Calculated properties

## titanium chromium manganese carbide (Ti3Cr2Mn3C3) (No. 123)
DFT-PBEsol results
density: 6.41 g/cm³
energy above competing phases: 64 meV/atom
states at Fermi level: 0.61 per eV per atom

## barium indium protactinium oxide (Ba2InPaO6) (No. 87)
r2SCANh results
computed band gap: 4.71 eV

## bismuth ruthenium oxide (BiRuO5) (No. 2)
r2SCAN+rVV10 results
largest atomic moment: 1.32 μB
magnetisation: 0.00 T
lead of parallel spins over the best other order: -211 meV per magnetic atom

## LiB3O2N2 (No. 115)
DFT-r2SCAN results
computed band gap: 5.62 eV

## NiTeSe5 (No. 1)
r2SCAN+rVV10 results
volume: 26.4 Å³ per atom

## Co20Al3B6 (Fm-3m), (110) surface
DFT-r2SCAN results
surface energy: 2.53 J/m²

## BaCO3 (barium carbonate) (No. 189)
DFT-r2SCAN results
electronic permittivity by r2SCAN: 2.66

## cesium strontium yttrium arsenide (CsSr4YAs4) (No. 9)
DFT-r2SCAN results
density: 4.35 g/cm³
energy above competing phases: 37 meV/atom
cohesive energy: 3.65 eV/atom

## C49 zirconium disilicide
DFT-r2SCAN results
energy of formation: -0.66 eV per atom
experiment: formation enthalpy = -159 kJ/mol (C49, 298 K)

## Cs4SnTe4 (I-42m), (100) surface
r2SCAN+rVV10 results
surface energy: 0.10 J/m²

## calcium iron oxide (Ca3FeO4) (No. 47)
DFT-r2SCAN results
density: 3.77 g/cm³
energy above competing phases: 70 meV/atom
cohesive energy: 5.50 eV/atom

## Sr-Ag-Bi compound SrAg5Bi3 (No. 129)
DFT-r2SCAN results
volume: 24.9 Å³ per atom

## platinum silver oxide (Pt3AgO) (No. 10)
DFT-r2SCAN results
volume: 14.6 Å³ per atom

## wurtzite beryllium sulfide (No. 186), (21-30) face
DFT-r2SCAN results
surface energy: 0.65 J/m²

## barium molybdenum technetium oxide (Ba4Mo2TcO12) (No. 166)
DFT-HSE06 results
computed band gap: 2.16 eV

## CaTcSiO5 (C2/c), (111) surface
DFT-r2SCAN results
surface energy: 1.42 J/m²